{"compound": "sodium yttrium bismuth telluride (Na2YBiTe4)", "space_group": "#10", "system": "Sn substituting for Bi (SnBi), 1 in 4", "method": "DFT-PBEsol", "substitution energy [eV]": 0.4}
{"compound": "TlCu2BiCl6", "space_group": "R-3", "system": "Sb substituting for Bi, 1 in 4", "method": "MACE-MPA-0 (machine-learned potential)", "remark": "doubtful: it relaxed to a cell whose proportions differ from the given one's by over 8%", "substitution energy [eV]": 0.6}